TaTiS2Se2, two-dimensional structure
functional: PBEsol
density of states within about 0.2 eV of the Fermi level: 0.744 states/eV per atom
spin polarisation near the Fermi level: 7.30 %
largest spin moment on one atom: 0.132 μB

TaWCo6 (space group Pmm2), (001) in-plane biaxial strain of -1%
functional: PET-OMat-S (machine-learned potential)
energy relative to the unstrained cell: 3.230 meV/atom
mean in-plane stress, positive in tension: -4.401 GPa

TiIn2AlO6 (space group R3), -1% biaxial strain in the (0001) plane
functional: LAK
computed band gap: 0.00 eV

C12H16CdN2S8 (space group C2/m), +1.6% biaxial strain in the (010) plane
functional: rVV10
remark: doubtful
hole mass (harmonic mean over directions): 2.307 m_e

Pt4CuZn3 (space group I4/mmm), +3% biaxial strain parallel to (110), zero out-of-plane strain
functional: r2SCAN
mean distance to the nearest neighbour: 2.707 Å
shortest distance from Pt to its first shell of neighbours: 2.705 Å
longest distance from Pt to its first shell of neighbours: 2.925 Å

LaAlF6 (space group Fm-3m), -2% [110] uniaxial strain
functional: CHGNet 0.3.0 (machine-learned potential)
volume: 17.9 Å³ per atom

orthorhombic tungsten phosphide, +1.5% [010] uniaxial strain
functional: r2SCAN
longest distance from W to its first shell of neighbours: 2.556 Å
mean transverse strain: -0.326 %

La3PtPd8 (space group R-3m)
functional: PET-OMAD-S (machine-learned potential)
remark: without LO-TO splitting
highest zone-center phonon frequency: 247 cm⁻¹

AgAuB2S4 (space group I-4)
functional: r2SCAN+D3(BJ)
computed smallest direct gap: 2.355 eV

LiHg2InSe2S2 (space group P-4), +2% biaxial strain in the (001) plane, other dimensions held
functional: HSE06
computed band gap: 1.46 eV

Sr2Sc2O5 (space group P4/mmm), (100) in-plane biaxial strain of -2.25%
functional: r2SCAN
volume: 14.1 Å³ per atom

HgTa2O6 (space group P42/mnm)
functional: BEEF-vdW
elastic Debye temperature: 362.2 K

ZnGa2SeTe3 (space group P1), P1 atomic arrangement with 50% mixed pairs
functional: PET-OMAD-S (machine-learned potential)
volume: 28.0 Å³ per atom

Rb2CdTiO4 (space group I-4), keeping the K2CdTiO4 lattice
functional: HSE06
remark: doubtful: it relaxed to a cell whose proportions differ from the given one's by over 8%
elastic constant C33: 53.59 GPa
elastic constant C44: 19.89 GPa
Poisson's ratio (Hill average): 0.414
longitudinal speed of sound in a polycrystal: 4.002 km/s
transverse speed of sound in a polycrystal: 1.536 km/s
elastic Debye temperature: 198.5 K

CoNi2Sn3 (space group P-3m1)
functional: HSE06
remark: doubtful: it relaxed to a cell whose proportions differ from the given one's by over 8%
elastic constant C33: 97.06 GPa
elastic constant C44: 30.50 GPa
Poisson's ratio (Hill average): 0.383
longitudinal speed of sound in a polycrystal: 3.994 km/s
transverse speed of sound in a polycrystal: 1.739 km/s
elastic Debye temperature: 234.5 K

Mg2Ti2Ir2InAl (space group P-4m2), +1% biaxial strain in the (001) plane, other dimensions held
functional: HSE06
computed band gap: 1.21 eV